Calculated properties

## gas-phase reaction Os(CO)4 → Os(CO)3 + CO
a collision-limit estimate on ωB97M(2)//PBE0-D3(BJ) results
remark: not checked against measurements
log10 of an upper bound on the high-pressure rate constant in s⁻¹ (200 °C): -4.4
log10 of an upper bound on the high-pressure rate constant in s⁻¹ (300 °C): -0.4
log10 of an upper bound on the high-pressure rate constant in s⁻¹ (400 °C): 2.4

## gas-phase reaction AlMeCl2 → AlCl2 + Me
a collision-limit estimate on ωB97M(2)//PBE0-D3(BJ) results
remark: not checked against measurements
log10 of an upper bound on the high-pressure rate constant in s⁻¹ (200 °C): -21.5
log10 of an upper bound on the high-pressure rate constant in s⁻¹ (300 °C): -14.7
log10 of an upper bound on the high-pressure rate constant in s⁻¹ (400 °C): -9.9

## the gas-phase reaction Ta(GeH3)Cl4 → TaCl4 + GeH3
a collision-limit estimate on ωB97M(2)//PBE0-D3(BJ) results
remark: not checked against measurements
log10 of an upper bound on the high-pressure rate constant in s⁻¹ (200 °C): -2.0
log10 of an upper bound on the high-pressure rate constant in s⁻¹ (300 °C): 1.4

## gas-phase reaction LaCp3 → LaCp2 + Cp
a collision-limit estimate on CCSD(T)//PBE0-D3(BJ) results
remark: not checked against measurements; a large T1 diagnostic
log10 of an upper bound on the high-pressure rate constant in s⁻¹ (200 °C): -25.8
log10 of an upper bound on the high-pressure rate constant in s⁻¹ (300 °C): -17.5
log10 of an upper bound on the high-pressure rate constant in s⁻¹ (400 °C): -11.7

## gas-phase reaction Hf(hmds)(OMe)3 → Hf(OMe)3 + hmds, hmds: bis(trimethylsilyl)amido
a collision-limit estimate on ωB97M-V//PBE0-D3(BJ) results
remark: not checked against measurements
log10 of an upper bound on the high-pressure rate constant in s⁻¹ (200 °C): -30.9
log10 of an upper bound on the high-pressure rate constant in s⁻¹ (300 °C): -21.8
log10 of an upper bound on the high-pressure rate constant in s⁻¹ (400 °C): -15.4

## gas-phase reaction La(OAc)3 → La(OAc)2 + OAc
a collision-limit estimate on ωB97M-V//PBE0-D3(BJ) results
remark: not checked against measurements
log10 of an upper bound on the high-pressure rate constant in s⁻¹ (200 °C): -46.1
log10 of an upper bound on the high-pressure rate constant in s⁻¹ (300 °C): -34.6
log10 of an upper bound on the high-pressure rate constant in s⁻¹ (400 °C): -26.5

## the gas-phase reaction [Mg(OMe)2]2 → 2 Mg(OMe)2
a collision-limit estimate on PBE0-D3(BJ) results
remark: not checked against measurements
log10 of an upper bound on the high-pressure rate constant in s⁻¹ (200 °C): -13.4
log10 of an upper bound on the high-pressure rate constant in s⁻¹ (300 °C): -8.1
log10 of an upper bound on the high-pressure rate constant in s⁻¹ (400 °C): -4.3

## gas-phase reaction Ir(C5Me5)(chd) → Ir(C5Me5) + chd, chd: 1,3-cyclohexadiene
a collision-limit estimate on ωB97M-V//PBE0-D3(BJ) results
remark: not checked against measurements
log10 of an upper bound on the high-pressure rate constant in s⁻¹ (200 °C): -28.8
log10 of an upper bound on the high-pressure rate constant in s⁻¹ (300 °C): -20.1
log10 of an upper bound on the high-pressure rate constant in s⁻¹ (400 °C): -14.0

## the gas-phase reaction Os(CO)5 → Os(CO)4 + CO
a collision-limit estimate on ωB97M(2)//PBE0-D3(BJ) results
remark: not checked against measurements
log10 of an upper bound on the high-pressure rate constant in s⁻¹ (200 °C): -0.8
log10 of an upper bound on the high-pressure rate constant in s⁻¹ (300 °C): 2.5
log10 of an upper bound on the high-pressure rate constant in s⁻¹ (400 °C): 4.9

## the gas-phase reaction In(CF3)Cl2 → InCl2 + CF3
a collision-limit estimate on PBE0-D3(BJ) results
remark: not checked against measurements
log10 of an upper bound on the high-pressure rate constant in s⁻¹ (200 °C): -4.6
log10 of an upper bound on the high-pressure rate constant in s⁻¹ (300 °C): -0.5
log10 of an upper bound on the high-pressure rate constant in s⁻¹ (400 °C): 2.3

## gas-phase reaction ZrCl3(OPh) → ZrCl3 + OPh
a collision-limit estimate on r²SCAN-D4//PBE0-D3(BJ) results
remark: not checked against measurements
log10 of an upper bound on the high-pressure rate constant in s⁻¹ (200 °C): -25.0
log10 of an upper bound on the high-pressure rate constant in s⁻¹ (300 °C): -17.3
log10 of an upper bound on the high-pressure rate constant in s⁻¹ (400 °C): -11.9

## gas-phase reaction Zr(nPr)(OMe)3 → Zr(OMe)3 + nPr
a collision-limit estimate on CCSD(T)//PBE0-D3(BJ) results
remark: not checked against measurements
log10 of an upper bound on the high-pressure rate constant in s⁻¹ (400 °C): -1.7

## gas-phase reaction YCl3(NCMe) → YCl3 + MeCN, NCMe: acetonitrile
a collision-limit estimate on r²SCAN-D4//PBE0-D3(BJ) results
remark: not checked against measurements
log10 of an upper bound on the high-pressure rate constant in s⁻¹ (200 °C): 2.6

## gas-phase reaction Ti(SiH3)(NMe2)3 → Ti(SiH3)(NMe2)2 + NMe2
a collision-limit estimate on r²SCAN-D4//PBE0-D3(BJ) results
remark: not checked against measurements
log10 of an upper bound on the high-pressure rate constant in s⁻¹ (200 °C): -17.5

## gas-phase reaction Sr(C5Me5)2 → Sr(C5Me5) + C5Me5
a collision-limit estimate on ωB97M(2)//PBE0-D3(BJ) results
remark: not checked against measurements
log10 of an upper bound on the high-pressure rate constant in s⁻¹ (200 °C): -16.8
log10 of an upper bound on the high-pressure rate constant in s⁻¹ (300 °C): -10.5
log10 of an upper bound on the high-pressure rate constant in s⁻¹ (400 °C): -6.1

## gas-phase reaction Ru(PF3)4 → Ru(PF3)3 + PF3
a collision-limit estimate on ωB97M-V//PBE0-D3(BJ) results
remark: not checked against measurements; a ground state's spin is unsure
log10 of an upper bound on the high-pressure rate constant in s⁻¹ (200 °C): 0.1